- fluorinated monoclinic HfO2(-111), with 18.3 F per nm², ligand transfer F* + SiCl(CH3)3 → Cl* + SiF(CH3)3, which hands Cl to a top Hf atom (originally bonded to 5 F and 3 O), 1.31 nm² cell: r2SCAN+rVV10 (remark: the starting site has a lower form; the surface is metastable, as it has a lower form) r(Cl-Hf) at the TS, bond formed 2.54 angstrom, r(Si-F) at the TS, bond formed 2.01 angstrom, Si-Cl separation at the saddle point (bond broken in the reaction) 2.72 angstrom, lower bound on ν‡, the imaginary frequency at the saddle point 133 cm⁻¹